{"compound": "chalcopyrite LiGaTe2", "method": "r2SCAN meta-GGA", "density [g/cm³]": 4.58, "energy above competing phases [meV/atom]": -30, "cohesive energy [eV/atom]": 2.98}
{"compound": "KLaTc2O6", "space_group": "R32", "system": "transition: Néel", "method": "PBE force theorem, Monte Carlo", "Néel temperature by the force theorem [K]": 825}
{"compound": "Co5O8H2", "space_group": "P2/m", "method": "r2SCAN+U", "largest atomic moment [μB]": 2.58, "magnetisation [T]": 0.00, "lead of parallel spins over the best other order [meV per magnetic atom]": -16}
{"compound": "monoclinic ordered BaAs0.5P2.5", "space_group": "Cm", "method": "r2SCAN+rVV10", "formation energy [eV per atom]": -0.80}
{"compound": "rhombohedral BiFeF6 (bismuth iron fluoride)", "space_group": "R-3", "method": "r2SCAN+U", "density [g/cm³]": 5.17, "energy above competing phases [meV/atom]": 54}
{"compound": "cubic Ba2Cr2N5 (barium chromium nitride)", "space_group": "I2_13", "method": "r2SCAN meta-GGA", "formation energy [eV per atom]": -0.80}
{"compound": "tetragonal FrFeCoAs2 (francium iron cobalt arsenide)", "space_group": "P4/nmm", "method": "r2SCAN meta-GGA", "density [g/cm³]": 6.91, "energy above competing phases [meV/atom]": 61, "states at Fermi level [per eV per atom]": 0.53}
{"compound": "TlCoPt3O8", "space_group": "R-3m", "method": "r2SCAN+rVV10", "bulk modulus [GPa]": 59}
{"compound": "MnV2O6", "space_group": "C2/m", "method": "DFT (PBE)", "density [g/cm³]": 3.42, "energy above competing phases [meV/atom]": 19, "cohesive energy [eV/atom]": 5.90}
{"compound": "orthorhombic Mn3Ti3O8 (manganese titanium oxide)", "space_group": "P222_1", "method": "r2SCAN+U", "largest atomic moment [μB]": 4.19, "magnetisation [T]": 0.21, "lead of parallel spins over the best other order [meV per magnetic atom]": -34}
{"compound": "tetragonal K2CdSnTe4 (potassium cadmium tin telluride)", "space_group": "I-42m", "method": "r2SCAN meta-GGA", "shear modulus [GPa]": 11, "Young's modulus [GPa]": 28}
{"compound": "NaPS3", "space_group": "Cm", "method": "HSE06 hybrid DFT", "volume [Å³ per atom]": 22.8}